First-principles data

Crystal & Space group & Functional & Enthalpy of formation [eV atom⁻¹] \\
\hline
BaCa2F7 & C2/m & DFT (r2SCAN) & -3.75 \\
ZrTiCu & P4/nmm & DFT (r2SCAN) & -0.11 \\
MgAlVO4 & Imma & r2SCAN+U & -2.99 \\
CsCuZnS2 & Cmme & r2SCAN+rVV10 & -0.95 \\
LiCu3TiSe4 & P-43m & DFT (r2SCAN) & -0.83 \\
K2ZrGe2O6 & C2/m & DFT (r2SCAN) & -2.35 \\
MnInCrO4 & Imma & r2SCAN+U & -2.11 \\
Fe2Rh9Cu & P4/mmm & DFT (r2SCAN) & -0.05 \\